First-principles data

Al2GaN3 [Cmc21], temperature: 600, bands: hse06, carriers: holes, doping: 19 | phonons at Γ and the response to a field (r2SCAN) | εs (AMSET input) 8.7 | effective polar-mode energy Epo 102 meV
sulvanite NbCu3Te4 [P-43m] | phonons at Γ and the response to a field (r2SCAN+rVV10) | εs (AMSET input) 9.8 | effective polar-mode energy Epo 17 meV
InLi5S4 [Pmmn] | phonons at Γ and the response to a field (r2SCAN+rVV10) | εs (AMSET input) 8.4 | effective polar-mode energy Epo 44 meV
AlInCu2SeS3 [P1] | phonons at Γ and the response to a field (r2SCAN) | εs (AMSET input) 9.7 | effective polar-mode energy Epo 35 meV